DFT results

HSE06+D3(BJ) gives a nanosheet of orthorhombic MgSn7O8 (Amm2) (thickness of 2 layers) (remark: doubtful) a CBM depth below vacuum of 2.6 eV.
HSE06 gives a (010)-oriented monoclinic AgCuO2 surface (P2_1/c) (6.5 Å thin film) a CBM depth below vacuum of 5.2 eV.
WC predicts that a (010)-oriented monoclinic In3PSb2 surface (Cm) (13.4 Å thin film) has a CBM depth below vacuum of 4.0 eV.
N12 gives the (010) surface of Bi3InSe6 (P21/m) (4.1 Å film) a CBM depth below vacuum of 4.1 eV.
mTASK gives the (11-20) surface of Al5P3AsSb (R3m) (6.0 Å film) a CBM depth below vacuum of 4.6 eV.
PBEsol gives a film with its surfaces parallel to the (100) planes of Mg2TaN3 (~10 Å thick ({11-20} of the parent hexagonal lattice), outermost Mg replaced by Cd) a CBM depth below vacuum of 3.5 eV.
LDA predicts that a (010)-oriented monoclinic InGaAsSb surface (Cm) (10.8 Å thin film) has a CBM depth below vacuum of 4.2 eV.
LDA gives a (11-20)-oriented trigonal ordered Hg0.25Zn0.75S surface (P3m1) (5.8 Å thin film) a CBM depth below vacuum of 4.2 eV.
HSE06 gives a (11-20)-oriented trigonal ordered Mg0.25Zn0.75Te surface (P3m1) (8.7 Å thin film) a CBM depth below vacuum of 3.0 eV.
r2SCAN+D4 gives a nanosheet of CBiO3 a CBM depth below vacuum of 2.8 eV.
HSE06 gives a (010)-oriented monoclinic ordered Mg0.75Zn0.25O surface (Cm) (8.2 Å thin film) a CBM depth below vacuum of 2.4 eV.
optB86b-vdW gives a nanosheet of Sn3S4Se2 (remark: doubtful) a CBM depth below vacuum of 5.2 eV.
r2SCAN predicts that a (110)-oriented monoclinic Ta2Se3 surface (P2_1/m) (8.9 Å thin film) has a CBM depth below vacuum of 3.5 eV.
r2SCAN predicts that the (10-11) surface of CaZn2Sb2 (P-3m1) (10.2 Å film) has a CBM depth below vacuum of 3.4 eV.
HSE06 predicts that a (010)-oriented monoclinic Hg3SSe2 surface (Cc) (12.8 Å thin film) has a CBM depth below vacuum of 4.8 eV.
PBEsol predicts that a (010)-oriented monoclinic Ba2CaWO6 surface (C2/m) (8.8 Å thin film) has a CBM depth below vacuum of 2.9 eV.